First-principles data

Task: estimate the r²SCAN+D3(BJ) result for SnHfS4 (space group P3m1) (+2.25% shear strain between [1-100] and [11-20]).
Answer: average nearest-neighbor distance 2.538 angstrom, min. S–1NN distance 2.528 angstrom and first-shell S bond distance (max.) 2.578 angstrom

Task: estimate the GGA-PBEsol result for TiSiC2 (space group P3m1) (-2.4% uniaxial strain along [11-20], other dimensions held).
Answer: average nearest-neighbor distance 1.923 angstrom, min. Ti–1NN distance 1.965 angstrom and first-shell Ti bond distance (max.) 2.060 angstrom

Task: estimate the GGA-PBE result for NbZr2SiO8 (space group P-4m2) (on the lattice of NbZr2TiO8).
Answer: average nearest-neighbor distance 1.998 angstrom and mean Si-site bond distance (CN = 4) 1.953 angstrom

Q: What does GGA-PBEsol give for Mg3PAs (space group Pmm2) (+3% biaxial strain in the (001) plane, other dimensions held)?
A: The average nearest-neighbor distance is 2.654 angstrom, the min. P–1NN distance is 2.627 angstrom and the first-shell P bond distance (max.) is 2.704 angstrom.

Task: estimate the LDA result for a freestanding sheet of NiSBr (on the lattice of CrSBr).
Answer: average nearest-neighbor distance 2.277 angstrom, separation of the outermost nuclei along the surface normal 5.124 angstrom and mean Ni-site bond distance (CN = 6) 2.316 angstrom

Q: What does PBE+D3(BJ) give for Ga4TeSeS2 (space group P3m1)?
A: The average nearest-neighbor distance is 2.442 angstrom, the lattice parameter a is 3.767 angstrom, the c lattice constant is 15.82 angstrom and the mean Ga-site bond distance (CN = 4) is 2.460 angstrom.

Task: estimate the PBE+D3(BJ) result for Ge2CO2 (space group I-4m2) (+1% biaxial strain in the (001) plane, other dimensions held).
Answer: average nearest-neighbor distance 1.854 angstrom, min. Ge–1NN distance 1.830 angstrom and first-shell Ge bond distance (max.) 1.949 angstrom

Task: estimate the GGA-PBEsol result for ordered W0.5Mo0.5N (space group P-3m1) (+3% uniaxial strain along [1-100], other dimensions held).
Answer: average nearest-neighbor distance 2.182 angstrom, min. N–1NN distance 2.179 angstrom and first-shell N bond distance (max.) 2.197 angstrom

Q: What does GGA-PBEsol give for Pb2Zn2Ca (space group P4/nmm) (on the lattice of CaZn2Ge2)?
A: The average nearest-neighbor distance is 2.612 angstrom and the average distance from the Pb site to the atoms in its nearest-neighbour shell is 2.543 angstrom.

Task: estimate the GGA-PBEsol result for IrPdSi (space group Amm2) (on the lattice of PdNiSi).
Answer: average nearest-neighbor distance 2.373 angstrom and average distance from the Ir site to the atoms in its nearest-neighbour shell 2.587 angstrom

Task: estimate the GGA-PBE result for TaTiO4 (space group P-4m2) (on the lattice of YTaO4).
Answer: average nearest-neighbor distance 1.994 angstrom and mean Ti-site bond distance (CN = 4) 2.014 angstrom

Task: estimate the LDA result for cubic perovskite sodium antimonate (remark: doubtful).
Answer: average nearest-neighbor distance 2.102 angstrom

Q: What does GGA-PBEsol give for ordered Sn0.5Ge0.5O2 (space group Cmmm) (+4.5% uniaxial strain along [100], other dimensions held)?
A: The average nearest-neighbor distance is 1.974 angstrom, the min. Ge–1NN distance is 1.940 angstrom and the first-shell Ge bond distance (max.) is 1.977 angstrom.

Task: estimate the r²SCAN result for a freestanding sheet of ZrSeTe.
Answer: average nearest-neighbor distance 2.784 angstrom, separation of the outermost nuclei along the surface normal 3.504 angstrom, lattice parameter a 3.828 angstrom and mean Zr-site bond distance (CN = 6) 2.824 angstrom

Task: estimate the GGA-PBEsol result for CuAu-I-type platinum manganese (+3% biaxial strain in the (001) plane, other dimensions held) (remark: doubtful: the run may have ended in a false, metastable or unconverged electronic or spin state).
Answer: average nearest-neighbor distance 2.720 angstrom, min. Mn–1NN distance 2.720 angstrom and first-shell Mn bond distance (max.) 2.826 angstrom

Q: What does PBE+D3(BJ) give for CdI2-type magnesium iodide (+2.25% shear strain between [1-100] and [11-20])?
A: The average nearest-neighbor distance is 2.895 angstrom, the min. I–1NN distance is 2.895 angstrom and the first-shell I bond distance (max.) is 2.927 angstrom.

Task: estimate the GGA-PBEsol result for tantalum nitride (space group P-6m2) (on the lattice of WN).
Answer: average nearest-neighbor distance 2.185 angstrom and mean Ta-site bond distance (CN = 6) 2.185 angstrom

Q: What does GGA-PBEsol give for a freestanding sheet of ordered W0.5Mo0.5Se2 (on the lattice of WMoS4)?
A: The average nearest-neighbor distance is 2.499 angstrom, the separation of the outermost nuclei along the surface normal is 3.440 angstrom and the mean Se-site bond distance (CN = 3) is 2.501 angstrom.

Task: estimate the GGA-PBE result for CdZnO2 (space group P-4m2) (on the lattice of MgZnO2).
Answer: average nearest-neighbor distance 1.952 angstrom and mean Cd-site bond distance (CN = 4) 2.101 angstrom

Q: What does GGA-PBEsol give for Ag2H2OSe (space group Pm) (+1.5% shear strain between [010] and [100])?
A: The average nearest-neighbor distance is 1.566 angstrom, the min. Ag–1NN distance is 2.169 angstrom and the first-shell Ag bond distance (max.) is 2.354 angstrom.

Q: What does GGA-PBE give for ZnHgMg2O4 (space group P4mm) (+3.6% shear strain between [110] and [001])?
A: The average nearest-neighbor distance is 2.069 angstrom, the min. Mg–1NN distance is 2.009 angstrom and the first-shell Mg bond distance (max.) is 2.148 angstrom.

Q: What does GGA-PBEsol give for a sheet of SnO (+4% uniaxial strain in its plane, at right angles to a shortest lattice vector, other dimensions held)?
A: The average nearest-neighbor distance is 2.126 angstrom, the separation of the outermost nuclei along the surface normal is 2.645 angstrom, the min. Sn–1NN distance is 2.126 angstrom and the first-shell Sn bond distance (max.) is 2.157 angstrom.

Q: What does r²SCAN give for Bi2Os2O7 (space group Fd-3m) (+1.5% biaxial strain in the (001) plane, other dimensions held)?
A: The average nearest-neighbor distance is 2.086 angstrom, the min. Os–1NN distance is 2.016 angstrom and the first-shell Os bond distance (max.) is 2.023 angstrom.

Task: estimate the GGA-PBEsol result for ZrTaC2 (space group R-3m) (on the lattice of HfZrC2).
Answer: average nearest-neighbor distance 2.300 angstrom and mean Ta-site bond distance (CN = 6) 2.279 angstrom

Q: What does r²SCAN give for a freestanding sheet of ordered W0.5Mo0.5Te2 (+0.8% biaxial strain in its plane)?
A: The average nearest-neighbor distance is 2.732 angstrom, the separation of the outermost nuclei along the surface normal is 3.567 angstrom, the min. W–1NN distance is 2.731 angstrom and the first-shell W bond distance (max.) is 2.734 angstrom.

Q: What does GGA-PBEsol give for a freestanding sheet of hafnium diselenide (on the lattice of HfS2)?
A: The average nearest-neighbor distance is 2.633 angstrom, the separation of the outermost nuclei along the surface normal is 3.245 angstrom and the mean Se-site bond distance (CN = 3) is 2.633 angstrom.

Q: What does r²SCAN give for a freestanding sheet of Mo2W2Se3STe4 (+0.5% biaxial strain in its plane)?
A: The average nearest-neighbor distance is 2.560 angstrom, the separation of the outermost nuclei along the surface normal is 3.504 angstrom, the min. Te–1NN distance is 2.710 angstrom and the first-shell Te bond distance (max.) is 2.724 angstrom.

Q: What does GGA-PBEsol give for ZnMgSSe (space group R3m) (on the lattice of CdZnSSe)?
A: The average nearest-neighbor distance is 2.413 angstrom and the mean Mg-site bond distance (CN = 4) is 2.510 angstrom.

Task: estimate the GGA-PBE result for a freestanding sheet of CuSnO2 (+1.5% uniaxial strain in its plane, at right angles to a shortest lattice vector).
Answer: average nearest-neighbor distance 2.030 angstrom, separation of the outermost nuclei along the surface normal 1.535 angstrom, min. O–1NN distance 1.944 angstrom, first-shell O bond distance (max.) 1.979 angstrom and in-plane transverse strain -0.933 %

Task: estimate the GGA-PBE result for magnesium titanate (space group R3c) (on the lattice of MgHfO3).
Answer: average nearest-neighbor distance 1.927 angstrom and mean Ti-site bond distance (CN = 6) 2.081 angstrom

Task: estimate the GGA-PBEsol result for Ge5Si9 (space group Imm2) (+2.25% shear strain between [100] and [001]).
Answer: average nearest-neighbor distance 2.371 angstrom, min. Ge–1NN distance 2.385 angstrom and first-shell Ge bond distance (max.) 2.442 angstrom

Task: estimate the GGA-PBE result for α-silicon nitride (+1.5% shear strain between [1-100] and [0001]).
Answer: average nearest-neighbor distance 1.739 angstrom, min. Si–1NN distance 1.729 angstrom and first-shell Si bond distance (max.) 1.764 angstrom